Task: estimate the r²SCAN ΔSCF on r²SCAN+rVV10 geometries result for bare tetragonal SrTiO3(001), SrO-ended (remark: its lab check passed, but had no case like this; the real surface's full reconstruction is left out; its calibration, in a metal, may not carry over).
Answer: interior Sr 3d5/2 BE (depth ≈ 4 Å, vs. E$_{vac}$, one-point calibration to experiment) 135.56 eV and interior Ti 2p3/2 BE (depth ≈ 4 Å, vs. E$_{vac}$, one-point calibration to experiment) 459.58 eV